Calculations on TiPdAuIn in F$\bar{4}$3m with HISS+SOC yield a volume per atom of 16.9 A^3/atom.
With HSE06, we obtain for Ti$_{2}$Pt in I4/mmm a volume per atom of 15.7 A^3/atom.